low-density amorphous InGaZnO₄ (4.75 g/cm³), 24 Zn atoms, non-defective cell, melt-quench realization 1
functional: r2SCAN with semicore states
remark: such values missed their lab check; a learned potential made the glass
mean absolute C_Q(⁶⁷Zn) (all sites): 30.8 MHz
magnitude of the ⁶⁷Zn quadrupole coupling constant C_Q averaged over the 4 atoms with 3 O nearest neighbors: 56.9 MHz
magnitude of the ⁶⁷Zn quadrupole coupling constant C_Q averaged over the 19 atoms with 4 O nearest neighbors: 25.9 MHz

a-InGaZnO (In:Ga:Zn = 2:2:1), 14 Zn atoms, non-defective cell, melt-quench realization 7
functional: LAK on r2SCAN geometries
remark: such values missed their lab check; a learned potential made the glass
mean absolute C_Q(⁶⁷Zn) (all sites): 20.9 MHz
magnitude of the ⁶⁷Zn quadrupole coupling constant C_Q averaged over the 11 atoms with 4 O nearest neighbors: 18.7 MHz

a-InGaZnO (In:Ga:Zn = 2:1:1), 18 Zn atoms, non-defective cell, melt-quench realization 5
functional: LAK on r2SCAN geometries
remark: such values missed their lab check; a learned potential made the glass
mean absolute C_Q(⁶⁷Zn) (all sites): 20.3 MHz
magnitude of the ⁶⁷Zn quadrupole coupling constant C_Q averaged over the 16 atoms with 4 O nearest neighbors: 19.6 MHz

a-InGaZnO (In:Ga:Zn = 1:3:2), 24 Zn atoms, non-defective cell, melt-quench realization 2
functional: r²SCAN
remark: such values missed their lab check; a learned potential made the glass
mean absolute C_Q(⁶⁷Zn) (all sites): 22.2 MHz
magnitude of the ⁶⁷Zn quadrupole coupling constant C_Q averaged over the 19 atoms with 4 O nearest neighbors: 22.7 MHz
magnitude of the ⁶⁷Zn quadrupole coupling constant C_Q averaged over the 4 atoms with 5 O nearest neighbors: 22.8 MHz

a-InGaZnO (In:Ga:Zn = 3:1:2), 24 Zn atoms, non-defective cell, melt-quench realization 4
functional: LAK on r2SCAN geometries
remark: such values missed their lab check; a learned potential made the glass
mean absolute C_Q(⁶⁷Zn) (all sites): 21.2 MHz
magnitude of the ⁶⁷Zn quadrupole coupling constant C_Q averaged over the 18 atoms with 4 O nearest neighbors: 21.6 MHz
magnitude of the ⁶⁷Zn quadrupole coupling constant C_Q averaged over the 6 atoms with 5 O nearest neighbors: 20.0 MHz

a-InGaZnO (In:Ga:Zn = 1:1:2), defect-free
functional: r2SCAN with semicore states
remark: such values missed their lab check; a learned potential made the glass
mean size of the quadrupole coupling C_Q of ⁶⁷Zn (highest of 6 quenched samples): 24.5 MHz
scatter (1σ) of the mean size of the quadrupole coupling C_Q of ⁶⁷Zn (over 6 quenched samples): 1.3 MHz
mean size of the quadrupole coupling C_Q of ⁷¹Ga (mean over 6 quenched samples): 17.1 MHz
mean size of the quadrupole coupling C_Q of ⁷¹Ga (lowest of 6 quenched samples): 14.6 MHz
mean size of the quadrupole coupling C_Q of ⁷¹Ga (highest of 6 quenched samples): 18.5 MHz
scatter (1σ) of the mean size of the quadrupole coupling C_Q of ⁷¹Ga (over 6 quenched samples): 1.4 MHz